Heusler Co2MnSi, using the Co2MnGa cell parameters; MACE-MPA-0 (machine-learned potential); Voigt–Reuss–Hill shear modulus 77.86 GPa; Hill Young's modulus EH 197.9 GPa; elastic modulus C11 202.5 GPa; elastic modulus C12 115.1 GPa; elastic modulus C44 114.6 GPa; isotropic Poisson ratio (VRH) 0.271